Task: estimate the ωB97M(2)//PBE0-D3(BJ) result for the gas-phase reaction Bi(NEt2)3 → BiH(NEt2)2 + EtN=CHMe (remark: not checked against measurements).
Answer: heat of reaction at 298 K (ΔH, negative if exothermic) 81.5 kJ/mol

Task: estimate the r²SCAN+rVV10 result for H2 adsorbed on a full inhibitor layer of methanesulfonic acid (bound by MeSO3H + NH2* → CH3SO3* + NH3; 3.4 per nm²) on a-Si3N4 slab terminated by NH2 (4.3 nm⁻²) and NH (4.3 nm⁻²) (in-plane cell area 1.16 nm²) (remark: one patch of a glass that a learned potential made; the slab has a lower form).
Answer: d_min(H_molecule–O_surface) 2.65 Å and Q_Bader(adsorbate) 0.00 e

Q: What does HSE06 on r²SCAN+rVV10 geometries give for Hf0.5Zr0.5O2 in the tetragonal P42/nmc structure with Gd replacing 6.25% of the cations, charge-balanced by vacancies on 1.56% of the O sites (epitaxially strained to the (111) plane of the polar phase at +2% biaxial strain, in its own lowest-energy orientation, single Hf15Zr15Gd2O63 SQS) (remark: not checked against measurements; the tetragonal cell is distorted, and is tetragonal only on average; 4f levels left out)?
A: The highest occupied energy level vs. that of the ferroelectric Pca2_1 film, aligned on the anions is 0.08 eV and the CBM position referenced to the CBM of the polar Pca21 film, using anion alignment is 0.72 eV.

Task: estimate the rev-vdW-DF2 result for CNH adsorbed on the Si-terminated (10-11) surface of hexagonal MoSi2.
Answer: nearest surface Si distance from adsorbate C 1.84 Å, nearest surface Mo distance from adsorbate C 2.23 Å, nearest surface Si distance from adsorbate N 1.82 Å, nearest surface Mo distance from adsorbate N 2.27 Å, intra-adsorbate C–N bond length 1.40 Å and intra-adsorbate N–H bond length 1.03 Å

Task: estimate the optB88-vdW//rev-vdW-DF2 result for the reaction Rh(acac)3* → Rh(CH3C(O)CHC(CH2)O)(acac)2* + H* on Rh(111) precovered with 3.8 NH per nm² (1.57 nm² cell, acac: acetylacetonate) (remark: the same calculation in rev-vdW-DF2 missed its lab check on clean surfaces' barriers; any barrier to entering the layer is left out).
Answer: apparent activation barrier, referenced to the gas-phase reactant -0.94 eV

Task: estimate the r2SCAN meta-GGA result for an O_i center in GaN (in the q = -2 charge state) (remark: such values missed their lab check).
Answer: initial-state N 1s core-level binding-energy shift relative to the perfect crystal, averaged over 3 atoms 2.4 Å from the defect center -1.42 eV and initial-state N 1s core-level binding-energy shift relative to the perfect crystal, averaged over 3 atoms 2.5 Å from the defect center -1.48 eV

Q: What does ωB97X-D3(BJ) give for gaseous Ge(OH)(hfac) (name: (hexafluoroacetylacetonato)(hydroxo)germanium)?
A: The shortest center-to-ligand Ge-O distance is 1.799 Å, the longest center-to-ligand Ge–O distance is 2.007 Å, the narrowest O–Ge–O angle is 86 ° and the θ_max(O–Ge–O) is 90 °.

Q: What does DFT-LDA give for a (001) SrTiO3/CaHfO3 perovskite SL (1 and 1 cation planes in turn, stress-free, space group Pc, pseudocubic axes a ≤ b) (remark: the same calculation in r2SCAN+rVV10 missed its lab check; the cell is polar, so this may be a frozen ferroelectric's response; omits the quantum motion that keeps real SrTiO3 non-polar)?
A: The frequency of the soft mode polarized along a is 65 cm-1, the soft-mode wavenumber along b is 65 cm-1, the soft TO mode frequency for E ∥ c is 65 cm-1, the Δε_soft/ε_ion along a is 0.13, the soft-mode fraction of the ionic dielectric tensor component ε_ion,bb is 0.13 and the soft-mode share of the c-axis lattice permittivity is 0.46.

Q: What does r²SCAN+rVV10 give for Nb,N-codoped monoclinic HfO2 (P21/c) with Nb on 12.5% of cation sites and N on 6.25% of anion sites (fully relaxed, single Hf28Nb4O60N4 SQS)?
A: The average Z*_Born(Nb) is 6.00 e, the average Z*_Born(Hf) is 5.22 e, the average Z*_Born(O) is -2.63 e and the average Z*_Born(N) is -3.15 e.

Task: estimate the optB88-vdW//r²SCAN+rVV10 result for an inhibitor layer of acetic acid (bound by AcOH + OH* → C2H3O2* + H2O) on amorphous MoO3 slab with a surface OH density of 4.1 per nm², modeling the native oxide on molybdenum (in-plane cell area 1.46 nm²) (remark: r2SCAN+rVV10 missed its lab check on layers' densities and losses; one patch of a glass that a learned potential made; the full layer is unfavourable at 200 °C and 100 Pa).
Answer: ΔE_rxn per added molecule, 3.4 → 4.1 nm⁻² 0.48 eV

Task: estimate the scalar-relativistic LDA result for an isolated pair of neutral O and As atoms (lowest electronic state found, head-on collision, by centre-of-mass energy) (remark: not checked against measurements).
Answer: apsis of the collision at 1 eV 1.239 Å, apsis of the collision at 3 eV 1.208 Å, apsis of the collision at 10 eV 1.130 Å, apsis of the collision at 30 eV 1.004 Å, apsis of the collision at 100 eV 0.812 Å and apsis of the collision at 300 eV 0.600 Å

Q: What does ωB97M-V//r²SCAN+rVV10 give for SiH2(NHtBu)2 adsorbed on chlorinated monoclinic HfO2(-111), with 2.3 terminal Cl and 6.9 bridging Cl per nm² (molecularly adsorbed at 0.76 per nm²) (remark: not checked against measurements)?
A: The adsorption energy (negative if bound) is -0.80 eV.

Task: estimate the PBEsol ΔSCF on HSE06 geometries result for a Si atom (bonded to 2 O at 1.67 to 2.00 Å and 1 Si at 2.58 Å; 3.3 Å from the defect's centre; 2.6 Å into the amorphous SiO2 from the interface) at interstitial Hf (charge -2; 1.1 Å into the amorphous SiO2 from the interface) in a stack of monoclinic HfO2(001) on amorphous SiO2 (remark: atoms' shifts narrowly missed their lab check; one small model of the interface; includes a wider rearrangement of the stack; atoms move off their sites; the frozen core made Si's shifts 12% too large in test molecules).
Answer: Si 2p chemical shift from the average binding energy in the bulk-like region of the amorphous SiO2 in the absence of the defect -4.40 eV, Si 2p ΔBE (initial-state part, ref. mean BE inside a-SiO2 without the defect) -2.95 eV and Si 2p binding energy shift arising from final-state effects, relative to the average line inside the amorphous SiO2 in the absence of the defect -1.45 eV

Q: What does LDA on r²SCAN geometries give for the (111) intrinsic stacking fault in Ag (Fm-3m) (3% out-of-plane compression, with work against the resulting constant stress counted in the energy) (remark: not checked against measurements)?
A: The planar fault energy is 39.5 mJ/m².

Task: estimate the B2GP-PLYP-D3(BJ)//ωB97X-D3(BJ) result for gaseous Nb(NEt2)2 (name: bis(diethylamido)niobium) (remark: not checked against measurements; spin-contaminated; an electronic state is unsure).
Answer: EA_v -0.05 eV

Q: What does r²SCAN+rVV10 give for anion-doped polar o-HfO2 with 3.12% of the anion sites occupied by N and 1.56% of the O sites vacant as charge compensation (Hf32O61N2 supercell, 0% biaxial strain in the (111) film plane, monodomain, long axis in direction 1 and fluorite-referenced polarization in direction 3) (remark: not checked against measurements)?
A: The piezoelectric modulus e33 is -1.13 C/m², the piezoelectric modulus e31 is -1.40 C/m², the piezoelectric modulus e32 is -1.30 C/m², the piezoelectric modulus e15 is -0.19 C/m² and the piezoelectric modulus e24 is 0.60 C/m².